First-principles data

MnRuGe (P63/mmc) by HISS => DOS within ~0.2 eV of EF 0.290 states/eV per atom, spin polarization ratio near the Fermi energy 34.08 %, largest local magnetic moment (spin contribution) 4.056 μB
Sn2PtTe6 (#164), under biaxial strain of -1.2% in the (10-10) plane by HSE06 => DOS within ~0.2 eV of EF 0.243 states/eV per atom
PuGa (I4/mmm) by r²SCAN+SOC => DOS within ~0.2 eV of EF 1.277 states/eV per atom, largest local magnetic moment (spin contribution) 5.192 μB, maximum absolute site-resolved orbital moment m_orb 1.558 μB
Ti6ZnGa (#200), under biaxial strain of +3% in the (001) plane by r2SCAN => DOS within ~0.2 eV of EF 0.890 states/eV per atom, E_strain 21.17 meV/atom, average in-plane stress (tensile positive) 7.044 GPa